At the r2SCAN+rVV10 level, K2ZrI2Br4 [C2/m, No. 12] shows an absolute value of the nuclear quadrupole coupling constant of zirconium of 15.8 MHz, a frequency of the uppermost Zr NQR line of 4.72 MHz, an iodine electric field gradient (Vzz) of 19.3 ×10²¹ V/m², a ηQ(I) of 0.07, an absolute value of the nuclear quadrupole coupling constant of iodine of 321 MHz and a frequency of the uppermost I NQR line of 96.3 MHz.
According to r2SCAN, Zr2Co5B4 [Fmmm, No. 69] has an absorptive part of the interband relative permittivity at 3 eV of 13 and an absorptive part of the interband relative permittivity at 5 eV of 10.
At the HSE06 level, Ba2UPuS6 [P21/c, No. 14] shows a theoretical lowest direct bandgap of 1.80 eV.
According to r2SCAN+U, Ag2Cu2F7 [C2/m, No. 12] has a mean atomic volume of 12.8 Å^3/atom.
According to r2SCAN shifted to the HSE06 gap, Na5Tb4Si4O16F [I-4, No. 82] (remark: 4f levels left out) has an energy at which direct absorption first reaches 1 per micrometre of 6.97 eV, a theoretical absorption onset relative to the band gap of 0.35 eV, an energy at which direct absorption first reaches 10 per micrometre of 7.70 eV, an α_direct at λ = 589 nm of 0.00 per μm and an ideal solar conversion efficiency of a 0.5 micron thick PV cell without phonon-assisted absorption of 0.0 %.
According to r2SCAN, Pd2Ag2Bi [C2/m, No. 12] has an average Bader charge of Pd of -0.28 e, an average Bader charge of Ag of 0.04 e and an average Bader charge of Bi of 0.48 e.
At the r2SCAN level, Pd2Pt3Cu3 [C2/m, No. 12] shows a bare conduction-electron plasma energy Ep of 4.22 eV, a minimum Drude plasma frequency over polarization directions of 3.73 eV, a plasmonic FOM (−Re ε/Im ε) at 633 nm of 0.59, an αs (opaque sample) of 30 %, a T_vis of a 10 nm film of 21 % and a hyperbolic window width of 0.00 eV.
At the r2SCAN level, YAu2Sb [R3m, No. 160] shows an average imaginary part of the interband relative permittivity (800–2500 nm) of 26.